Computed values

amorphous InGaZnO4 with a surface OH density of 6.9 nm⁻², band of the O-H stretch of OH bonded to Ga (one mode per cell) at the reacting site after the step O-H* + AlMe3 → O-AlMe2* + CH4, 1.2 nm² surface cell by r2SCAN+rVV10 (remark: one small patch, and a learned potential made the glass; the product may have lower forms) → average interatomic distance in the bonds that stretch 0.962 angstrom, bond-projected interatomic force constant in Cartesian coordinates 49.9 eV/Å²
Si substituting for W in amorphous Ru46W28N26, site-averaged by r2SCAN meta-GGA (remark: a learned potential made the glass) → atoms-in-molecules (AIM) charge on Si 1.70 e, atomic volume of Si from Bader analysis 8.2 Å3, atomic magnetic moment of Si 0 μ_B, nearest-neighbor distance of Si 1.79 angstrom
amorphous In-Ga mixed oxide with a molar In-to-Ga ratio of 1:1, In atom (bonded to 5 O; 3.75 Å from the defect) at an O vacancy with one H 3.0 Å away (charge +1; as H on metal; the missing O was bonded to 2 In and 2 Ga; the metals nearest to the vacant site are In at 2.2 Å, Ga at 2.4 Å, Ga at 2.4 Å, In at 2.8 Å and Ga at 3.4 Å) by r2SCAN meta-GGA (remark: not checked against measurements; a learned potential made the glass; without the cell's charged background, about 0.2 eV higher per unit of positive charge; with the core hole its sign may differ) → initial-state chemical shift of the In 1s binding energy from its mean in the defect-free film -0.07 eV, In 1s binding energy shift without final-state effects, relative to the same atom in the absence of the defect -0.26 eV
NH3* dissociation into NH2* + H* on the Mo(110) surface at an acac coverage of 1.7 nm⁻², 1.75 nm² cell, acac: acetylacetonate by optB88-vdW//rev-vdW-DF2 (remark: not checked against measurements; the search may have missed a lower arrangement of the layer) → reaction energy E_rxn, non-interacting separate adsorbates -1.05 eV
amorphous In-Ga-Zn-O (In:Ga:Zn = 4:1:1), Ga atom (bonded to 4 O; 3.10 Å from the defect) at interstitial H (charge -1; as a hydroxyl; nearest metals Zn at 2.4 Å, In at 2.7 Å, In at 3.1 Å, Ga at 3.1 Å and Ga at 3.2 Å) by HSE06 on r2SCAN geometries (remark: such values missed their lab check; a learned potential made the glass; it may ionize in a larger cell; metals trap two of the electrons, and in HSE06 such forms are almost never as stable as charge +1; includes a lasting rearrangement of the glass) → ⁷¹Ga C_Q 20.7 MHz
interstitially incorporated Li in amorphous TiN, largest interstitial voids as initial sites, relaxed, arithmetic mean over sites by RPBE on r2SCAN geometries (remark: not checked against measurements; a learned potential made the glass; the glass settled further at some sites; an estimate, as the glass settled further at some sites) → solution energy relative to bulk Li -0.33 eV
SiCl3I(ads) on CoSi2(110) with Co/Si termination by rev-vdW-DF2 (remark: this method missed its lab check) → E_ads (negative if bound) -0.71 eV, formation energy relative to HCl(g), SiH4(g), HI(g) and H2(g) -3.71 eV
amorphous In-Ga-Zn-O (In:Ga:Zn = 3:1:1), Zn atom (with a share of the trapped electrons; neighbours O at 2.07, 2.18, 2.26 and 2.38 Å; nearest metal In at 2.68 Å; 5.28 Å from the defect) at interstitial H (charge -1; as a hydroxyl; nearest metals In at 2.3 Å, Zn at 2.3 Å, Zn at 2.6 Å, In at 2.7 Å and In at 2.8 Å) by LAK ΔSCF on r2SCAN geometries (remark: not checked against measurements; a learned potential made the glass; it may ionize in a larger cell; metals trap two of the electrons, and in HSE06 such forms are almost never as stable as charge +1; without the cell's charged background, about 0.2 eV higher per unit of positive charge) → Zn 2p core-level shift (CLS) from the mean Zn binding energy in the pristine film 0.07 eV
atomic Cu adsorbed on Al/Cu-terminated η2-CuAl(001) (axes b < c < a) by r2SCAN+rVV10//rev-vdW-DF2 (remark: the same calculation in rev-vdW-DF2 missed its lab check) → formation energy with respect to Cu(s) 0.84 eV
orthorhombic TiSi2 (Fddd), random distribution of F on the Si sublattice, 2.9 defects per 100 lattice sites, i.e. 4% of the Si sublattice by r2SCAN on PBEsol geometries → density of states at the Fermi level 0.34 states/(eV atom)
SiH3Cl* ⟶ SiH3* + Cl* on a 19.1 nm⁻² Ir-precovered, Si-terminated IrSi(011) surface (b < a < c), supercell area of 1.57 nm² by harmonic transition-state theory on RPBE//rev-vdW-DF2 (remark: it may split as it lands; the path may rise further; only an estimate, as no saddle converged; may be too fast, as any rise to the separated fragments isn't counted; a reactant or product has no intact minimum; further bonds break past the saddle) → decadic logarithm of the forward rate coefficient in s⁻¹ at 200 °C 8.3, decadic logarithm of the forward rate coefficient in s⁻¹ at 300 °C 8.9, decadic logarithm of the forward rate coefficient in s⁻¹ at 400 °C 9.3
orthorhombic Pd2In (Pnma), monocrystalline with (111) top facet, current flow in the plane of that facet and normal to [1-10], zero surface specularity by r2SCAN + a Boltzmann size-effect model (remark: not checked against measurements; its bulk resistivity comes from a calculation that missed its lab check) → ρ_film (5 nm, 295 K) 19.3 μΩ·cm, ρ_film (10 nm, 295 K) 14.0 μΩ·cm, ρ_film (20 nm, 295 K) 11.1 μΩ·cm